Calculated properties

Sn5Hg2Se3Te4 (Imm2) | DFT-PBEsol | crystal density 7.368 g/cm³ | mean nearest-neighbor separation 2.943 Å | lattice parameter a 4.295 Å | length of lattice vector b 6.010 Å | cell parameter along the c axis 30.42 Å | mean bond length between the Hg site and its 6 nearest neighbours 3.041 Å
Ti<sub>6</sub>In<sub>2</sub>C (No. 225) | MACE-MPA-0 (machine-learned potential) (remark: without LO-TO splitting) | top zone-centre optical mode 419 cm^-1
CrAu<sub>2</sub> (No. 139) | BLYP | magnetization M 0.00 μ_B/atom
MgMn<sub>4</sub>S<sub>3</sub>Se<sub>2</sub> (No. 160), constrained to the MgCd<sub>4</sub>S<sub>3</sub>Se<sub>2</sub> lattice | MACE-MPA-0 (machine-learned potential) | C44 15.29 GPa | Poisson's ratio (Hill) 0.289 | polycrystalline longitudinal sound velocity 4.391 km s⁻¹ | transverse elastic wave velocity in the polycrystal 2.394 km s⁻¹ | θ<sub>D</sub>^el 264.5 K